Calculated properties

At the r2SCAN level, monoclinic SrGeO2(OH)2 (Cc) shows a single-particle level of the hole polaron measured from the VBM of 2.68 eV and a self-trapping energy E_ST of a hole of 1.05 eV.
According to r2SCAN, BaY2O4 (Pnma) has a single-particle level of the hole polaron measured from the VBM of 1.60 eV and a self-trapping energy E_ST of a hole of 0.463 eV.
According to r2SCAN, monoclinic ZrMo2O8 (C2/c) has a single-particle level of the hole polaron measured from the VBM of 1.62 eV and a self-trapping energy E_ST of a hole of 0.527 eV.
According to r2SCAN, Li3TaO4 (P2/c) has a single-particle level of the hole polaron measured from the VBM of 2.47 eV and a self-trapping energy E_ST of a hole of 0.823 eV.
According to r2SCAN+rVV10, rhombohedral ScBr3 (R-3) has a single-particle level of the hole polaron measured from the VBM of 1.48 eV, a self-trapping energy E_ST of a hole of 0.37 eV and a hole hopping activation energy E_a of 0.096 eV.
According to r2SCAN, alpha-B2O3 has a single-particle level of the hole polaron measured from the VBM of 2.21 eV and a self-trapping energy E_ST of a hole of 0.829 eV.
According to r2SCAN, rhombohedral Mg3WO6 (R-3) has a single-particle level of the hole polaron measured from the VBM of 2.61 eV, a self-trapping energy E_ST of a hole of 1.02 eV and an O-site self-trapped hole (STH) level above the valence band edge of 2.61 eV.
According to r2SCAN+rVV10, cubic BaSnO3 (Pm-3m) has a single-particle level of the hole polaron measured from the VBM of 0.95 eV and a self-trapping energy E_ST of a hole of 0.218 eV.
According to r2SCAN, zircon-type ScVO4 (I41/amd) has a single-particle level of the hole polaron measured from the VBM of 0.72 eV and a self-trapping energy E_ST of a hole of 0.23 eV.
According to r2SCAN, triclinic Sr2As2O7 (P-1) has a single-particle level of the hole polaron measured from the VBM of 2.27 eV and a self-trapping energy E_ST of a hole of 1.016 eV.
At the r2SCAN level, cubic Zr3SnO8 (P-43m) shows a single-particle level of the hole polaron measured from the VBM of 1.83 eV, a self-trapping energy E_ST of a hole of 0.70 eV and an O-site self-trapped hole (STH) level above the valence band edge of 1.83 eV.
According to r2SCAN, wurtz-stannite Li2CdGeS4 has a single-particle level of the hole polaron measured from the VBM of 0.82 eV and a self-trapping energy E_ST of a hole of 0.21 eV.
At the r2SCAN level, monoclinic Ba3CaP2Br2 (Cm) shows a single-particle level of the hole polaron measured from the VBM of 0.71 eV and a self-trapping energy E_ST of a hole of 0.33 eV.
According to r2SCAN, ferroelectric LiNbO3 (R3c) has a single-particle level of the hole polaron measured from the VBM of 2.11 eV and a self-trapping energy E_ST of a hole of 0.727 eV.
According to r2SCAN, cubic Mg3N2 (Ia-3) has a single-particle level of the hole polaron measured from the VBM of 0.63 eV and a self-trapping energy E_ST of a hole of 0.13 eV.
According to r2SCAN, RbCO2N6 (P-1) has a single-particle level of the hole polaron measured from the VBM of 1.38 eV and a self-trapping energy E_ST of a hole of 0.497 eV.
At the r2SCAN level, KNaTe (Pnma) shows a single-particle level of the hole polaron measured from the VBM of 0.72 eV and a self-trapping energy E_ST of a hole of 0.092 eV.
At the r2SCAN level, tetragonal LuBi2O4Br (P4/mmm) shows a single-particle level of the hole polaron measured from the VBM of 0.62 eV and a self-trapping energy E_ST of a hole of 0.036 eV.
At the r2SCAN level, rhombohedral BaSn(BO3)2 (R-3) shows a single-particle level of the hole polaron measured from the VBM of 2.26 eV and a self-trapping energy E_ST of a hole of 0.89 eV.
According to r2SCAN, monoclinic AgCO2 (P2_1/c) has a single-particle level of the hole polaron measured from the VBM of 0.85 eV and a self-trapping energy E_ST of a hole of 0.327 eV.
At the r2SCAN+rVV10 level, monoclinic Na3YBr6 (P2_1/c) shows a single-particle level of the hole polaron measured from the VBM of 2.26 eV and a self-trapping energy E_ST of a hole of 0.876 eV.
At the r2SCAN level, ordered inverse spinel Zn2TiO4 shows a single-particle level of the hole polaron measured from the VBM of 1.29 eV and a self-trapping energy E_ST of a hole of 0.466 eV.
At the r2SCAN+rVV10 level, ZnCN2 (I-42d) shows a single-particle level of the hole polaron measured from the VBM of 0.92 eV and a self-trapping energy E_ST of a hole of 0.06 eV.
According to r2SCAN, LuAP (LuAlO3) has a single-particle level of the hole polaron measured from the VBM of 1.43 eV and a self-trapping energy E_ST of a hole of 0.465 eV.
At the r2SCAN level, KYSiS4 (P21) shows a single-particle level of the hole polaron measured from the VBM of 1.69 eV and a self-trapping energy E_ST of a hole of 0.42 eV.
According to r2SCAN, trigonal BaCa(CO3)2 (P321) has a single-particle level of the hole polaron measured from the VBM of 1.94 eV and a self-trapping energy E_ST of a hole of 0.831 eV.
At the r2SCAN level, paranatrolite (Na2Al2Si3O10·3H2O) shows a single-particle level of the hole polaron measured from the VBM of 2.72 eV and a self-trapping energy E_ST of a hole of 1.104 eV.
According to r2SCAN+rVV10, tetragonal CsCuO (I4/mmm) has a single-particle level of the hole polaron measured from the VBM of 0.56 eV and a self-trapping energy E_ST of a hole of 0.188 eV.
According to r2SCAN+rVV10, monoclinic ordered Mg0.8Zn0.2O (C2/m) has a single-particle level of the hole polaron measured from the VBM of 1.61 eV and a self-trapping energy E_ST of a hole of 0.56 eV.
According to r2SCAN, In2S3 (I41/amd) has a single-particle level of the hole polaron measured from the VBM of 1.02 eV and a self-trapping energy E_ST of a hole of 0.329 eV.
According to r2SCAN, monoclinic Li2PbO3 (C2/c) has a single-particle level of the hole polaron measured from the VBM of 1.29 eV and a self-trapping energy E_ST of a hole of 0.359 eV.
According to r2SCAN, Mg2Ge3O8 (C2/m) has a single-particle level of the hole polaron measured from the VBM of 2.20 eV and a self-trapping energy E_ST of a hole of 0.92 eV.